[r2SCAN meta-GGA] amorphous InGaZnO4 of low density (5.24 g/cm³), O atom (bonded to 3 Ga; to 3 Ga and 1 Zn without the defect; 2.69 Å from the defect) at an O vacancy holding one H (charge +1; as H on metal; the missing O was bonded to 2 In and 1 Ga; nearest metals In at 2.0 Å, Ga at 2.0 Å, In at 2.1 Å, Ga at 3.0 Å and In at 3.5 Å) (remark: such values missed their lab check; a learned potential made the glass): quadrupole coupling C_Q of ¹⁷O = -3.74 MHz, field-gradient asymmetry η = 0.81
[ωB97M-V//ωB97X-D3(BJ)] bond scission in a free GaCl3(OH2) molecule to form GaCl3 and H2O (remark: not checked against measurements): bond dissociation energy at 0 K = 0.80 eV
[HSE06 on r²SCAN+rVV10 geometries] P42/nmc tetragonal Hf0.5Zr0.5O2, La on 6.25% of cation sites, compensating O vacancies on 1.56% of O sites, epitaxially strained to the (001) plane of the polar phase at -1% biaxial strain, in its own lowest-energy orientation, single Hf15Zr15La2O63 SQS (remark: not checked against measurements): highest filled level relative to the polar Pca21 film's (aligned at the anions) = -0.06 eV, lowest empty level relative to the polar Pca21 film's (aligned at the anions) = 0.45 eV
[rev-vdW-DF2] the reaction CH3F* → CH3* + F* on Al/Ir-terminated IrAl(110) (remark: this method missed its lab check): activation barrier from the adsorbed reactant = 0.95 eV, energy of the transition state relative to the gas-phase reactant = 0.65 eV
[RPBE at r²SCAN's lattice] 4H-CSi (P6_3mc), (O(i)–N(i)) defect complex, 4H structure, net charge +1, Cs-symmetric geometry: mean distance from N to 2 C neighbours (for the defect's N) = 1.465 Å, bond length O-C (at the defect) = 1.454 Å
[r²SCAN ΔSCF on r²SCAN+rVV10 geometries] pristine aluminum (111) substrate, surface Al atom (bonded to 9 Al, and to Hf of the adsorbate; 0.1 Å below the adsorbate-free surface's top heavy atom; one of 3 alike) beside the adsorbed product of the step Hf(NMe2)4 → Hf(NMe2)3* + NMe2*, at a coverage of 0.91/nm² (remark: its lab check passed, but had no case like this; the product may have lower forms): core-level Al 2p3/2 binding energy (from the Fermi level, calibrated to one measured line) = 72.37 eV, core-level Al 2p3/2 binding-energy shift (relative to the substrate's own line) = -0.28 eV, initial-state part of the Al 2p3/2 shift (relative to the substrate's own line) = -0.27 eV, final-state (screening) part of the Al 2p3/2 shift (relative to the substrate's own line) = -0.01 eV
[ωB97M-V//ωB97X-D3(BJ)] gaseous Re(OH)2⁺, triplet, cation of: dihydroxorhenium (remark: a ground state's spin is unsure): electronic energy of the quintet relative to the triplet = 0.14 eV
[PBE0-D3(BJ) on r²SCAN+rVV10 geometries] amorphous SiC:H with a hydrogen content of 42 at.% (simulation cell Si40C44H60), reaction Si-CH3 + H2O → Si-OH + CH4 of one molecule with one Si-CH3 bond, 3-bond average, typical sites (remark: barely checked against measurements; the glass is a bond-switching model; probably about 0.2 eV too low, to judge by coupled cluster on molecules): transition-state energy (relative to the free gas and the empty glass) = 2.27 eV, activation barrier (from the molecule's lowest state beside the bond) = 2.46 eV
[r2SCAN meta-GGA] N_O defect in a-In-Ga-O (In/Ga = 2/1), O site originally coordinated by four In atoms at 2.14, 2.16, 2.20 and 2.38 Å (remark: a learned potential made the glass; not checked against measurements, and a related check on crystals missed; a single hole may be bound too weakly; one site in one model): transition level below conduction band (+1/0) = 0.33 eV, transition level below conduction band (0/-1) = 0.67 eV, transition level above valence band (+1/0) = 1.11 eV, transition level above valence band (0/-1) = 0.76 eV
[DFT (PBEsol)] pseudomorphic rhodium film two atomic layers thick on (0001)-oriented ruthenium (remark: the added element's arrangement is assumed): work function = 5.38 eV
[r²SCAN-D4/SMD//B3LYP-D4] acid hydrolysis of the Si–N bond in the silicon nitride cluster model Si(OH)3-NHSiH3 by H3O⁺ in aqueous solution, 3 extra explicit H2O, [etchant] = 1 M, associative pathway (remark: this method missed its lab check; the change with temperature is unreliable; ωB97M-V's Si-N barriers are far below those from measured etch rates): log10 of the Eyring rate per bond in s⁻¹ (80 °C, 1 mol/L of etchant) = 5.6, log10 of the Eyring rate per bond in s⁻¹ (160 °C, 1 mol/L of etchant) = 5.0
[ωB97M-V/SMD//B3LYP-D4] acid hydrolysis of the Si–N bond in the silicon nitride cluster model SiH(OH)2-NHSiH3 by H3O⁺ in aqueous solution, 3 extra explicit H2O, [etchant] = 1 M, associative pathway (remark: this method missed its lab check; the vibrations don't confirm a saddle): electronic energy of the first transition state relative to the separated reactants (Si-O forms) = -35.7 kJ/mol
[transition-state theory on RPBE//r²SCAN+rVV10] α-quartz SiO2(0001) with 9.7 geminal silanols per nm², etch step (*O)SiCl3 + HF(g) → *OH + SiCl3F(g) (HF breaking the last Si-O back bond; once the site has reacted with 1 HCl), 1.44 nm² cell (remark: r2SCAN+rVV10 missed its lab check on barriers; a higher saddle may lie on the way): log10 of the rate of crossing the barrier in s⁻¹ (from the gas at 1 Torr, per free site, 25 °C) = -20.0, log10 of the rate of crossing the barrier in s⁻¹ (from the gas at 1 Torr, per free site, 250 °C) = -10.5, log10 of the rate of crossing the barrier in s⁻¹ (from the gas at 1 Torr, per free site, 600 °C) = -5.4, log10 of the rate constant of crossing the barrier in s⁻¹ (from the adsorbed state, 25 °C) = -12.9
[ωB97M-V without VV10//ωB97X-D3(BJ)] gaseous ZnBr2, name: zinc dibromide (remark: not checked against measurements): mean static electronic polarizability = 10.1 Å³
[PBE0-D3(BJ)/SMD//B3LYP-D4 with no outer waters] aqueous conversion of [Ga(NH3)2(OH)(H2O)3]²⁺ (octahedral, singlet) to [Ga(NH3)2(OH)(H2O)]²⁺ (tetrahedral, singlet), reaction balanced with liquid water (remark: not checked against measurements): standard Gibbs energy change at 25 °C = 7.8 kJ/mol
[dielectric-dependent range-separated hybrid r²SCAN] Ru-for-Pt substitution in a freestanding 1T-phase PtS2 monolayer (remark: the defect holds the carrier little better than the perfect sheet does; such values missed their lab check): transition level above valence band (-1/-2) = 3.28 eV, transition level below conduction band (-1/-2) = -0.12 eV, transition level relative to the vacuum level (-1/-2) = -3.98 eV